First-principles data

LAK run on GaAl5Sb6 (Pmm2) (remark: doubtful: it includes the strain energy of another functional's geometry) finished: energy of formation = -0.24 eV per atom